Simulation summary

pristine Ru(0001), dicobalt hexacarbonyl tert-butylacetylene adsorbed, 1.01 nm² cell, gas at 10 Pa | transition-state theory on r2SCAN+rVV10 (remark: the adsorbed molecule has a nearly broken bond) | log10 of the equilibrium fractional coverage by the intact molecule, ignoring reactions (250 °C) 0.0
bare Mo(110), trimethylindium adsorbed on a full inhibitor layer of aniline (bound by aniline → C6H6N* + ½ H2; 2.6 per nm²), less one molecule per cell,, 1.54 nm² cell, gas at 10 Pa | transition-state theory on r2SCAN+rVV10 (remark: not checked against measurements; with estimated vibrations) | log10 of the equilibrium fractional coverage by the intact molecule, ignoring reactions (250 °C) 0.0
methylated a-SiO₂ slab modeling SiOCH, bearing 2.8 Si-CH₃ groups and 1.4 OH groups per nm², butanoic acid adsorbed, 1.45 nm² cell, gas at 10 Pa | transition-state theory on HSE06-D3(BJ)//r2SCAN+rVV10 (remark: not checked against measurements; one patch of a glass that a learned potential made; the slab may have a lower form) | log10 of the equilibrium fractional coverage by the intact molecule, ignoring reactions (250 °C) -4.9
bare W(110), MoCl5 adsorbed on a full inhibitor layer of 3-hexyne (bound by hexyne → C6H9* + ½ H2; 3.4 per nm²), less one molecule per cell,, 1.48 nm² cell, gas at 10 Pa | transition-state theory on rev-vdW-DF2//r2SCAN+rVV10 (remark: not checked against measurements; with estimated vibrations) | log10 of the equilibrium fractional coverage by the intact molecule, ignoring reactions (400 °C) 0.0
a-Si₃N₄ with 4.3 NH₂/nm² and 4.3 NH/nm², trichloro(cyclopentadienyl)hafnium adsorbed, 1.16 nm² cell, gas at 10 Pa | transition-state theory on rev-vdW-DF2//r2SCAN+rVV10 (remark: not checked against measurements; one patch of a glass that a learned potential made; the slab has a lower form) | log10 of the equilibrium fractional coverage by the intact molecule, ignoring reactions (250 °C) -4.6
a-Al₂O₃ with a surface OH coverage of 7.2 per nm², MoO2Cl2 adsorbed on a full inhibitor layer of butylphosphonic acid (bound by BuPO3H2 + OH* → PC4H10O3* + H2O; 5.4 per nm²), less one molecule per cell,, 1.11 nm² cell, gas at 10 Pa | transition-state theory on ωB97M-V//r2SCAN+rVV10 (remark: not checked against measurements; one patch of a glass that a learned potential made; the reference layer relaxed to a lower form; the slab has a lower form; with estimated vibrations) | log10 of the equilibrium fractional coverage by the intact molecule, ignoring reactions (400 °C) -4.7
a-MoO₃ surface (4.1 OH nm⁻²) representing the native oxide of molybdenum, MoO2Cl2 adsorbed on a full inhibitor layer of aniline (bound by aniline + OH* → C6H6N* + H2O; 2.7 per nm²), less one molecule per cell,, 1.46 nm² cell, gas at 10 Pa | transition-state theory on rev-vdW-DF2//r2SCAN+rVV10 (remark: not checked against measurements; a structure isn't fully relaxed; one patch of a glass that a learned potential made; with estimated vibrations) | log10 of the equilibrium fractional coverage by the intact molecule, ignoring reactions (400 °C) -6.6
TiN(111) + 1 ML O (next-layer N sites) + 1/3 ML H (on O), ethanol adsorbed, 0.93 nm² cell, gas at 10 Pa | transition-state theory on r2SCAN+rVV10 (remark: not checked against measurements) | log10 of the equilibrium fractional coverage by the intact molecule, ignoring reactions (250 °C) -5.5
hydroxylated monoclinic ZrO2(-111), with 4.5 bridging OH per nm², MoO2Cl2 adsorbed on a full inhibitor layer of butanal (bound by butanal + H* → C4H9O*; 3.0 per nm²), less one molecule per cell,, 1.33 nm² cell, gas at 10 Pa | transition-state theory on r2SCAN+rVV10 (remark: not checked against measurements; with estimated vibrations) | log10 of the equilibrium fractional coverage by the intact molecule, ignoring reactions (400 °C) 0.0
a-HfO₂ with a surface OH coverage of 6.7 per nm², tetrakis(dimethylamido)hafnium adsorbed on a full inhibitor layer of hexanethiol (bound by HexSH + OH* → C6H13S* + H2O; 4.2 per nm²), less one molecule per cell,, 1.19 nm² cell, gas at 10 Pa | transition-state theory on ωB97M-V//r2SCAN+rVV10 (remark: not checked against measurements; one patch of a glass that a learned potential made; the reference layer relaxed to a lower form; with estimated vibrations) | log10 of the equilibrium fractional coverage by the intact molecule, ignoring reactions (250 °C) -7.3
pristine Cu(100), (dimethylamino)trimethylsilane adsorbed, 1.01 nm² cell, gas at 10 Pa | transition-state theory on r2SCAN+rVV10 | log10 of the equilibrium fractional coverage by the intact molecule, ignoring reactions (250 °C) -3.8
amorphous WO3 with 4.1 OH per nm² (a model of tungsten's native oxide), MoO2Br2 adsorbed, 1.46 nm² cell, gas at 10 Pa | transition-state theory on HSE06-D3(BJ)//r2SCAN+rVV10 (remark: not checked against measurements; one patch of a glass that a learned potential made) | log10 of the equilibrium fractional coverage by the intact molecule, ignoring reactions (250 °C) -7.2